First-principles data

Calculations on S2Zr in No. 186 ((0001) biaxial strain, ε∥ = +1%, ε⊥ = 0) with MACE-MPA-0+D3(BJ) (machine-learned potential) yield an energy relative to the unstrained cell of 2.444 meV/atom and a mean in-plane stress, positive in tension of 1.692 GPa.